Simulation summary

The (10-10) facet of V<sub>2</sub>W in P6<sub>3</sub>/mmc, no. 194 (4.2-Å-thick slab) was studied in hybrid DFT (HSE06), where its workfunction equals 4.35 eV.

Within DFT (LDA), a neutral N vacancy in LaSc2NO2 in P-3m1 (24-atom cell) is found to have an electronic density of states near the Fermi level (within about 0.4 eV) of 0.350 states/eV per atom.

Arsenic substituting for sulfur (AsS) (4-fold site) in AgBS<sub>2</sub> in R3c, no. 161 (1 out of 12) was studied in DFT-PBEsol, where its ΔE<sub>sub</sub> equals 1.96 eV.

Within DFT (r2SCAN), Bi substituting for Sn (site 2 of 2) in Zr2Sn3S10 in P-3m1 (1 in 9) (remark: doubtful: it includes the strain energy of another functional's geometry) is found to have a ΔE<sub>sub</sub> of 1.41 eV.

A (001)-cut slab of Sr<sub>2</sub>PdIn<sub>2</sub> (about 11 Å thick, orientation given in the ordered crystal's axes, with aluminum in place of the outermost indium) was studied in TASK, where its workfunction equals 2.55 eV.

Within DFT (r2SCAN), the (100) facet of ordered SrSe<sub>0.8</sub>Te<sub>0.2</sub> in I4/m, no. 87 (19.9-Å-thick slab) is found to have a computed minimum direct band gap of 2.505 eV.

Within hybrid DFT (HSE06), the (10-10) facet of HfNi<sub>3</sub>Zn<sub>2</sub> in P-3m1, no. 164 (7.2-Å-thick slab) is found to have a computed band gap of 0.00 eV.

The (010) surface of RhBi2 in P21/c (13.6 Å film) was studied in WC (remark: doubtful: it includes the strain energy of another functional's geometry), where its specific surface energy equals 0.94 J/m².

The (10-10) facet of Ni<sub>3</sub>Sn in P6<sub>3</sub>/mmc, no. 194 (4.5-Å-thick slab) was studied in hybrid DFT (HSE06), where its electronic density of states near the Fermi level (within about 0.2 eV) equals 0.518 states/eV per atom.

Within GFN1-xTB (tight binding), AlGa<sub>4</sub>NP<sub>4</sub> in Cm, no. 8 is found to have a shear modulus (VRH average) of 39.82 GPa, a Hill-averaged Young's modulus of 100.6 GPa, a maximum zone-centre phonon frequency ω<sub>max</sub> of the modelled cell of 475.2 1/cm, an energy of mixing ΔE<sub>mix</sub> (reference states: Ga<sub>5</sub>NP<sub>4</sub> and Al<sub>5</sub>NP<sub>4</sub>, both in space group Imm2) of -36.30 meV/atom, a polycrystalline Poisson's ratio ν (Hill average) of 0.263 and an empirically estimated Vickers hardness of 6.013 GPa.

Arsenic substituting for germanium (AsGe) (site 5 of 6) in Ge<sub>6</sub>C in C2/m, no. 12 (1 out of 24) was studied in DFT (r2SCAN), where its electronic density of states near the Fermi level (within about 0.4 eV) equals 0.095 states/eV per atom.

Within WC, a neutral antimony-on-gallium antisite defect (SbGa) in GaGe<sub>2</sub>Sb in I-42d, no. 122 (32-atom supercell) is found to have an electronic density of states near the Fermi level (within about 0.4 eV) of 0.267 states/eV per atom.

Tantalum substituting for niobium (TaNb) (site 1 of 3) in Nb<sub>3</sub>WSi<sub>2</sub>C<sub>6</sub> in P3m1, no. 156 (1 out of 9) was studied in SOGGA (remark: doubtful: it includes the strain energy of another functional's geometry), where its ΔE<sub>sub</sub> equals -0.15 eV.

Carbon substituting for nitrogen (CN) (site 3 of 5) in YSc<sub>7</sub>N<sub>8</sub> in P4/mmm, no. 123 (12.5% C doping) was studied in PBE0 (remark: doubtful), where its total spin magnetic moment of the cell equals 0.250 μB and its maximum spin magnetic moment on a single atom equals 0.185 μB.

Within r²SCAN+rVV10, the (110) facet of L21 TaNi<sub>2</sub>Al (8.4-Å-thick slab) is found to have a specific surface energy of 2.48 J/m².

Within hybrid DFT (HSE06), Ta<sub>6</sub>Mo in I4/mmm, no. 139 (remark: doubtful: it includes the strain energy of another functional's geometry) is found to have a ΔH<sub>f</sub> of -0.06 eV per atom.